Simulation summary

hexagonal YPtAl in P-62m | HSE06 hybrid DFT | shear modulus (Hill average): 40.03 GPa | Young's modulus (Hill average): 107.7 GPa | elastic constant C11: 152.7 GPa | elastic constant C12: 89.90 GPa | elastic constant C13: 96.27 GPa | elastic constant C33: 177.9 GPa
orthorhombic TiNbGe4 in F222 | GGA-PBEsol | formation energy: -0.48 eV per atom
rhombohedral CaMgSn2O6 in R3 | r2SCAN meta-GGA | highest zone-centre vibration of the computed cell: 649.8 cm⁻¹ | energy of mixing from CaSnO3 and MgSnO3 in the R-3 structure: 14.06 meV/atom
monoclinic Al4N2PSb in Pm, uniaxial strain ∥ [001]: +1.5%, transverse dimensions constant | SevenNet-0 (machine-learned potential) | energy relative to the unstrained cell: 1.452 meV/atom | uniaxial stress, positive in tension: 1.813 GPa
trigonal Ca2MgS3 in P-3m1 | GGA-PBEsol | volume: 20.6 Å³ per atom
tetragonal Pd5ZnAs in P4/mmm, lattice fixed to that of Pd5ZnP | AM05 | density of states within about 0.2 eV of the Fermi level: 0.402 states/eV per atom
Cs2Rb2OIBr in I4mm | SevenNet-0 (machine-learned potential) | highest zone-centre vibration of the computed cell: 184.3 cm⁻¹ | energy of mixing from Cs2Rb2OBr2 and Cs2Rb2OI2 in the I4/mmm structure: 2.185 meV/atom
trigonal SrLaZn2Si2 in P-3m1 | r2SCAN meta-GGA | resistivity from phonons at 300 K (in the basal plane): 52.52 μΩ cm | resistivity from phonons at 300 K (along c): 665.0 μΩ cm | electron-phonon coupling constant λ: 0.350 | electrons' mean free path at 300 K: 4.487 nm
HfV3B8 in P6/mmm | r2SCAN meta-GGA | resistivity from phonons at 300 K (in the basal plane): 8.926 μΩ cm | resistivity from phonons at 300 K (along c): 17.77 μΩ cm | electron-phonon coupling constant λ: 0.299 | electrons' mean free path at 300 K: 10.54 nm
tetragonal Cs2SeF2Cl4 in I4/mmm | WC | calculated smallest direct gap: 2.907 eV
cubic TiMnIrSn in F-43m | GGA-PBEsol | formation energy: -0.43 eV per atom
rhombohedral Li3CuCl4 in R3m | PET-OMat-S (machine-learned potential) | shear modulus (Hill average): 9.70 GPa | Young's modulus (Hill average): 26.25 GPa | elastic constant C11: 47.44 GPa | elastic constant C12: 24.98 GPa | elastic constant C13: 19.24 GPa | elastic constant C33: 47.23 GPa